bare tungsten(110), 1,2,4-triazole adsorbed, A = 1.13 nm² per cell
functional: r²SCAN+rVV10
closest N···W contact, N of the molecule to W of the surface: 2.11 Å
closest C···W contact, C of the molecule to W of the surface: 2.38 Å
maximum fractional increase in the molecule's C-N bond length upon adsorption: 11 %
net QTAIM (Bader) charge of the adsorbed species: -1.19 e